Computed values

* InGa3S4 (Cm): rev-vdW-DF2 modulus of rigidity (Hill average) 19.17 GPa, Young's modulus (Voigt–Reuss–Hill average) 48.02 GPa, maximum zone-centre vibrational frequency of the computational cell 347.2 cm⁻¹, E_mix (ref. GaS and InS, both R-3m) 18.99 meV/atom, Poisson's ratio (Hill) 0.253
* monoclinic AlIn₄GaSe₆ (Cm, no. 8): PET-OMAD-S+D3(BJ) (machine-learned potential) modulus of rigidity (Hill average) 19.11 GPa, Young's modulus (Voigt–Reuss–Hill average) 48.68 GPa, maximum zone-centre vibrational frequency of the computational cell 380.3 cm⁻¹, E_mix (ref. In₅GaSe₆ and Al₅GaSe₆, both Cm) -0.261 meV/atom, Poisson's ratio (Hill) 0.274
* monoclinic HfZr₃Pd₄Ge₄ (Pm, no. 6): DFT-r2SCAN modulus of rigidity (Hill average) 82.40 GPa, Young's modulus (Voigt–Reuss–Hill average) 211.4 GPa, E_mix (ref. ZrPdGe and HfPdGe, both Pnma) -0.044 meV/atom, Poisson's ratio (Hill) 0.283, polycrystalline longitudinal sound velocity 5.354 km/s, polycrystalline transverse sound velocity 2.947 km/s
* monoclinic BaPdO₃ (C2/m, no. 12): DFT-r2SCAN modulus of rigidity (Hill average) 28.01 GPa, Young's modulus (Voigt–Reuss–Hill average) 75.59 GPa, Poisson's ratio (Hill) 0.349, polycrystalline longitudinal sound velocity 4.320 km/s, polycrystalline transverse sound velocity 2.079 km/s, Debye temperature (elastic) 282.5 K
* triclinic SnGe₃STe₂Se (P1, no. 1): DFT-PBEsol modulus of rigidity (Hill average) 27.50 GPa, Young's modulus (Voigt–Reuss–Hill average) 68.56 GPa, maximum zone-centre vibrational frequency of the computational cell 202.8 cm⁻¹, Poisson's ratio (Hill) 0.247, polycrystalline longitudinal sound velocity 3.718 km/s, polycrystalline transverse sound velocity 2.156 km/s
* orthorhombic Lu₃NiGa₂InGe₂ (Amm2, no. 38): PET-OMat-S (machine-learned potential) modulus of rigidity (Hill average) 35.30 GPa, Young's modulus (Voigt–Reuss–Hill average) 91.68 GPa, maximum zone-centre vibrational frequency of the computational cell 200.3 cm⁻¹, E_mix (ref. Lu₃NiGa₂Ge₃ and Lu₃NiGa₂In₃, both P-62m) 7.276 meV/atom, Poisson's ratio (Hill) 0.299, polycrystalline longitudinal sound velocity 3.628 km/s
* tetragonal Hf₅Ru₄Co (P4/mmm, no. 123): PET-OMat-S (machine-learned potential) modulus of rigidity (Hill average) 87.25 GPa, Young's modulus (Voigt–Reuss–Hill average) 226.0 GPa, c11 349.5 GPa, c12 104.9 GPa, c13 108.2 GPa, c33 313.2 GPa
* tetragonal Cs₄K₄TeSe₃ (I4mm, no. 107): PET-OMat-S (machine-learned potential) modulus of rigidity (Hill average) 5.67 GPa, Young's modulus (Voigt–Reuss–Hill average) 14.85 GPa, maximum zone-centre vibrational frequency of the computational cell 149.6 cm⁻¹, E_mix (ref. CsKSe and CsKTe, both P4/nmm) 5.614 meV/atom, Poisson's ratio (Hill) 0.310, polycrystalline longitudinal sound velocity 2.477 km/s
* orthorhombic MoCoGe (Pnma, no. 62): SevenNet-l3i5 (machine-learned potential) modulus of rigidity (Hill average) 55.23 GPa, Young's modulus (Voigt–Reuss–Hill average) 152.2 GPa, Poisson's ratio (Hill) 0.378, polycrystalline longitudinal sound velocity 5.498 km/s, polycrystalline transverse sound velocity 2.433 km/s, Debye temperature (elastic) 343.4 K
* Ga13C2 (R-3m): PET-OMat-S (machine-learned potential) modulus of rigidity (Hill average) 34.16 GPa, Young's modulus (Voigt–Reuss–Hill average) 85.74 GPa, c11 98.90 GPa, c12 36.47 GPa, c13 29.90 GPa, c33 137.9 GPa
* tetragonal Ti₄MoCo₃ (P4/mmm, no. 123): EAM (force field) modulus of rigidity (Hill average) 47.73 GPa, Young's modulus (Voigt–Reuss–Hill average) 128.2 GPa, c11 162.6 GPa, c12 122.3 GPa, c13 123.2 GPa, c33 158.7 GPa
* rhombohedral LaAg₂Zn (R-3m, no. 166): PET-OMAD-S (machine-learned potential) modulus of rigidity (Hill average) 19.16 GPa, Young's modulus (Voigt–Reuss–Hill average) 52.25 GPa, c11 104.7 GPa, c12 59.60 GPa, c13 39.98 GPa, c33 91.70 GPa